DFT results

According to LAK, PbZr2C (space group P6_3/mmc) (after r2SCAN structural relaxation) has a ρ₀λ product along a (constant mean free path approximation) of 10.7 ×10⁻¹⁶ Ω m², a product of bulk resistivity and electron mean free path for current along c, with constant mean free path of 35.8 ×10⁻¹⁶ Ω m² and a resistivity-mean free path product ρλ in the constant-λ approximation (from the orientationally averaged conductivity) of 13.9 ×10⁻¹⁶ Ω m².
At the r²SCAN-D4//ωB97X-D3(BJ) level, the reactant complex of the gas-phase ligand exchange Al(CH3)2Cl + BH3 → AlH(CH3)2 + BH2Cl (singlet) (remark: not checked against measurements) shows an enthalpy relative to the separated reactants at 298 K of -137.1 kJ mol⁻¹.
According to DFT-r2SCAN, an O atom (bonded to 2 In and 1 Zn; 3.65 Å from the defect) at an O vacancy (charge +2; the missing O was bonded to 2 In and 1 Zn; nearest metals Zn at 2.1 Å, In at 2.2 Å, In at 2.4 Å, Ga at 3.1 Å and Ga at 3.4 Å) in non-crystalline InGaZnO4 (remark: such values missed their lab check; a learned potential made the glass) has a C_Q(¹⁷O) of 4.05 MHz and a quadrupolar asymmetry parameter ηQ of 0.62.
At the HSE06-D3//r²SCAN+rVV10 level, OH/fluorinated m-ZrO2(-111) (18.0 F nm⁻²) (undissociated, 0.75 molecules/nm²) (remark: not checked against measurements; the surface is metastable, as it has a lower form) shows an adsorption energy (negative if bound) of -0.66 eV.
According to scalar-relativistic MP2, a free pair of neutral nitrogen and rhenium atoms (lowest electronic state found, head-on collision, vs. center-of-mass energy) (remark: not checked against measurements; lacks spin-orbit coupling, which matters here) has a distance of closest approach at 1 eV of 1.294 Å, a distance of closest approach at 3 eV of 1.262 Å, a distance of closest approach at 10 eV of 1.179 Å, a distance of closest approach at 30 eV of 1.043 Å and a distance of closest approach at 100 eV of 0.849 Å.
According to DFT-HSE06, lanthanum aluminum germanide (space group I4_1md) (after r2SCAN structural relaxation) (remark: its Fermi surface is small, so slight doping could change this greatly; this method found a gap on its coarse mesh, which may be false) has an areal ballistic conductance for transport normal to the (001) plane of 0.0391 ×10¹⁵ S/m², an areal ballistic conductance for transport normal to the (100) plane of 0.0491 ×10¹⁵ S/m², an areal ballistic conductance for transport normal to the (110) plane of 0.0530 ×10¹⁵ S/m², an areal ballistic conductance for transport normal to the (101) plane of 0.0489 ×10¹⁵ S/m² and an areal ballistic conductance for transport normal to the (111) plane of 0.0527 ×10¹⁵ S/m².
At the LC-ωPBE-D3(BJ)/SMD//B3LYP-D4 level, the aqueous cleavage of the Si-N bond of Si(NH2)3-NHSi(CH3)3 (a cluster model of SiCN) by water (helped by H3PO4) (3 further explicit waters, etchant at 1 mol/L, associative path) (remark: this method missed its lab check; the vibrations don't confirm a saddle; probably overstates the barrier, as another protonated group would leave first; ωB97M-V's Si-N barriers are far below those from measured etch rates) shows a largest free energy barrier at 25 °C measured from the reactants or any preceding on- or off-pathway minimum of 93.0 kJ mol⁻¹ and a log10 of the reaction rate per bond in 1/s from the Eyring equation at 25 °C with 1 M etchant of -3.5.
According to optB88-vdW//rev-vdW-DF2, CoCl adsorbed on Si-terminated CoSi2(111) (remark: the same calculation in rev-vdW-DF2 missed its lab check) has a formation energy relative to Co(s), HCl(g) and H2(g) of -1.18 eV.
At the r²SCAN on r²SCAN+rVV10 geometries level, a surface O atom (bonded to 3 Hf, and to Si of the adsorbate; 1.3 Å below the adsorbate-free surface's top heavy atom) beside reacted SiCl2 (split into ClSi (on Hf and O) and Cl (on Hf)) on hydroxylated monoclinic HfO2(-111), with 2.3 terminal OH and 2.3 bridging OH per nm² (coverage 0.76 per nm²) (remark: other products may be lower) shows an O Bader charge (ground state) of -1.52 e and an O Bader charge (core-hole state, incl. hole charge) of -0.92 e.
According to rev-vdW-DF2, SiI2OC(CH3)(CHC(CH3)(O)) adsorbed on Si-terminated MnP-type RhSi(011) (axes b < a < c) has a Bader net charge Q_ads of -1.05 e, a work function shift on adsorption at 1 adsorbate per 1.58 nm² of -0.22 eV and a highest unscaled harmonic adsorbate frequency ω_max of 3062 cm⁻¹.
At the r²SCAN+rVV10 level, TaF5 adsorbed on amorphous SiO2 with 4.1 OH per nm² (coverage 0.69 per nm², intact) (remark: one small patch, and a learned potential made the glass; the surface is metastable, as it has a lower form) shows a sum of the net atomic Bader charges over the adsorbate of -0.09 e and a vacuum level shift ΔE_vac due to adsorption of 0.42 eV.
At the rev-vdW-DF2//r²SCAN+rVV10 level, an inhibitor layer of benzenethiol (bound by PhSH → C6H5* + S* + ½ H2) on bare Mo(110) surface (supercell area of 1.54 nm²) (remark: r2SCAN+rVV10 missed its lab check on layers' densities and losses; the first product reacted further; this form may be reached only by further steps) shows a full-layer coverage, until sites run out or further molecules gain over 2.0 eV less than the first of 2.0 molecules per nm².